Formula, System, Functional, Remark, "ε(+1/0) − E_VBM, a-La2O3 [eV]"
near-interface oxygen vacancy in a-La2O3/a-SiO2, "at a depth of 1.5 Å in amorphous La2O3 from interface 2, 4-fold coordinated by La", TASK, one site in one model; a nearby site is lower; a lower state of another sort isn't counted; not converged with the cell's size; the same calculation in HSE06 missed its lab check, 3.34